Simulation summary

formula & case & theory & remark & ¹⁷O quadrupolar coupling constant C_Q [MHz] \\
\hline
amorphous-phase Ga₂O₃ & O atom (bonded to 3 Ga at 1.87 to 2.06 Å), quenched sample no. 1, free of defects & r²SCAN with semicore states & such values missed their lab check; a learned potential made the glass & -4.22 \\